Q: What does r2SCAN give for the (021) surface of SrPrAl3O7 in Cmm2 (remark: may be polar)?
A: The surface energy is 1.56 J/m2.

Task: estimate the HSE06 result for kesterite ZnAg₂GeS₄ in I4̄, no. 82.
Answer: theoretical band gap 2.16 eV
Experimentally, ZnAg2GeS4 (phase not stated) has a band gap of 2.5 eV (powder).

Task: estimate the phonons alone in PBEsol, at 300 K result for epsilon-TiO.
Answer: mean free path of electrons at 300 K 21.5 nm

Q: What does r2SCAN+rVV10 give for HfSiAs in P4/nmm, no. 129?
A: The bulk modulus is 135 GPa.

Task: estimate the r2SCAN's bands fitted to HSE06's (with spin-orbit coupling) result for InBiBa₂S₅ in Cmc2₁, no. 36.
Answer: band gap of the bands used, in HSE06 with spin-orbit coupling 2.05 eV

Task: estimate the r2SCAN result for IrRuO₄ in Cmmm, no. 65.
Answer: bulk modulus 285 GPa

Q: What does r2SCAN+rVV10 give for the (110) surface of Al2TeS2 in I41md?
A: The ionization energy is 5.62 eV.

Q: What does r2SCAN give for the (20-1) surface of α-Ga4GeO8 in C2/m?
A: The ionization energy is 8.18 eV.

Task: estimate the PBEsol result for Cu2MnTe3 in Imm2.
Answer: phonon-limited resistivity at 300 K along the best direction 37.42 μΩ cm, mean spin polarisation of a current that phonons alone scatter 62 %, size of the mean spin polarisation of a current that phonons alone scatter 62 % and largest spin polarisation along any direction of a current that phonons alone scatter 93 %

Task: estimate the r2SCAN result for CdSbP in R3m, no. 160.
Answer: ratio of the second-greatest to the greatest of the three principal plasma energies 0.96, share of sunlight that a flat surface absorbs 33 %, transmittance of daylight through a film 10 nm thick 20 %, plasmonic quality −ε1/ε2 at 633 nm 0.40, reflectance at 633 nm 66 % and contrast of the reflectance between polarisations at 633 nm 7 points

Task: estimate the MPB, on r2SCAN with the gap of HSE06 result for Ruddlesden–Popper Sn₂Ba₃O₇.
Answer: shortest wavelength at which a waveguide's dispersion is anomalous 655 nm

Task: estimate the r2SCAN+U result for Fe₃MnBi₄O₁₂ in P1, no. 1.
Answer: formation energy -1.56 eV/atom